{"formula": "ScLa2Al2", "sg": "Cmmm", "xc": "vdW-DF-C09", "mean atomic volume [Å³/atom]": 26.3}
{"formula": "NiPt5Fe2", "sg": "I4/mmm", "xc": "DFT-PBEsol", "compression modulus [GPa]": 248}
{"formula": "SnMgPb3S5", "sg": "#160", "xc": "PET-OMat-S (machine-learned potential)", "heat of formation [eV per atom]": -0.67}
{"formula": "wurtzite InAs", "case": "under uniaxial strain of +2% in the [11-20] direction, other dimensions fixed", "xc": "DFT (LDA)", "elastic strain energy [meV per atom]": 3.261, "uniaxial stress (+ tensile, − compressive) [GPa]": 1.878}
{"formula": "In3Sc4N7", "sg": "#160", "xc": "r2SCAN+SOC", "effective mass of electrons [m₀]": 0.58}
{"formula": "Mg2Pt3Zn3", "sg": "Amm2", "xc": "DFT-PBEsol", "lowest zone-centre optic mode frequency (negative when imaginary) [cm-1]": 68.24, "e-ph coupling constant": 0.200, "conduction-electron mean free path at 300 K [nm]": 23.43}
{"formula": "RuTa2Ti", "sg": "#139", "xc": "r2SCAN+SOC", "density of electronic states g(E) within roughly 0.2 eV on either side of the Fermi level [states/eV per atom]": 0.625}
{"formula": "CuNiTe", "sg": "#216", "case": "under biaxial strain of -1% in the (001) plane", "xc": "HISS+SOC", "lowest zone-centre optic mode frequency (negative when imaginary) [cm-1]": 117.2}